{"compound": "tetragonal cesium tin lead bromide (Cs2SnPbBr6)", "space_group": "No. 83", "method": "MACE-MPA-0 (machine-learned potential)", "excess enthalpy over a mechanical mixture of P4/mbm CsPbBr3 and P4/mbm CsSnBr3 [meV/atom]": 2.742}